First-principles data

* Sr3CaSn4O12 [Pm], (011) surface, ending in O over O (out of 3 O) and Sr and, on the other side, ending in 2 O (out of 3 O) over Ca: r²SCAN average surface energy 1.67 J m-2, mean direction-averaged surface stress (tensile positive) -0.4 N/m
* BaIn2As2 [P2/m], (001)-oriented surface, In-terminated, with As beneath: r2SCAN+rVV10 average surface energy 0.58 J m-2, mean direction-averaged surface stress (tensile positive) 0.1 N/m
* LaY2Cu2Al7 [R-3m], (0001)-oriented surface, LaCu2-terminated, with 3 Al beneath and, on the other side, terminated by 3 Al, with Y beneath: r²SCAN average surface energy 1.45 J m-2, mean direction-averaged surface stress (tensile positive) 1.6 N/m
* inverse Heusler Fe2CoSi [F-43m], (111) surface, ending in half a plane of Fe over Si and, on the other side, ending in half a plane of Fe over Fe and Co: r²SCAN average surface energy 2.53 J m-2, mean direction-averaged surface stress (tensile positive) 1.9 N/m
* AgInGa4Te8 [C2], (001)-oriented surface, Te-terminated, with AgGa beneath and, on the other side, Te-terminated, with Ga, Te and Te beneath: r2SCAN+rVV10 average surface energy 0.46 J m-2, mean direction-averaged surface stress (tensile positive) 0.2 N/m
* ErPdZn [P-62m], (10-10) surface, ending in Zn over Pd and, on the other side, ending in ErPdZn over Zn: r²SCAN average surface energy 1.35 J m-2, mean direction-averaged surface stress (tensile positive) 0.4 N/m
* La3Co2B2N3 [I4/mmm], (101)-oriented surface, Co-terminated, with B beneath and, on the other side, La-terminated, with N and La beneath: r²SCAN average surface energy 1.86 J m-2, mean direction-averaged surface stress (tensile positive) 0.5 N/m
* Ba3CaZn2 [P4mm], (001) surface, ending in Ba over Zn and, on the other side, ending in Ba over Zn, Ba and Ca: r²SCAN average surface energy 0.27 J m-2, energy per unit area to cleave the crystal 33.8 meV Å⁻², mean direction-averaged surface stress (tensile positive) 0.3 N/m
* Ca8Ga2Al [C2/m], (100)-oriented surface, terminated by half a layer of Ca, with Ca and Al beneath and, on the other side, terminated by half a layer of Ca, with Ca and Ga beneath: r²SCAN average surface energy 0.66 J m-2, mean direction-averaged surface stress (tensile positive) 0.7 N/m
* NiO2 [P6_3mc], (0001)-oriented surface, O-terminated, with Ni beneath: r2SCAN+U+rVV10 average surface energy 0.20 J m-2, energy per unit area to cleave the crystal 25.4 meV Å⁻², mean direction-averaged surface stress (tensile positive) 0.2 N/m
* NdCrOSe2 [C2/m], (001)-oriented surface, Se-terminated, with Cr beneath and, on the other side, NdSe-terminated, with O beneath: r²SCAN average surface energy 0.88 J m-2, mean direction-averaged surface stress (tensile positive) 1.1 N/m
* chalcopyrite AgAlTe2, (101)-oriented surface, Te-terminated, with Al beneath and, on the other side, Ag-terminated, with Te beneath: r2SCAN+rVV10 average surface energy 0.45 J m-2, mean direction-averaged surface stress (tensile positive) 0.1 N/m
* PrRh3C [Pm-3m], (111)-oriented surface, C-terminated, with PrRh3 beneath and, on the other side, PrRh3-terminated, with C beneath: r²SCAN average surface energy 1.61 J m-2, mean direction-averaged surface stress (tensile positive) 2.3 N/m
* YbTl [Pm-3m], (100) surface, ending in Yb over Tl and, on the other side, ending in Tl over Yb: r²SCAN average surface energy 0.96 J m-2, mean direction-averaged surface stress (tensile positive) 0.3 N/m
* La5Cu4AuAl15 [I4mm], (001)-oriented surface, La-terminated, with Al, 2 Al, Cu, La, Al, 2 Al and Au beneath and, on the other side, Cu-terminated, with 2 Al, Al, La, Cu, 2 Al, Al, La, Cu, 2 Al, Al, La and Au beneath: r²SCAN average surface energy 1.45 J m-2, mean direction-averaged surface stress (tensile positive) 0.3 N/m
* Y3RhSi3 [C2/m], (001)-oriented surface, Y-terminated, with Si beneath and, on the other side, YSi-terminated, with YSi beneath: r²SCAN average surface energy 1.29 J m-2, mean direction-averaged surface stress (tensile positive) 1.7 N/m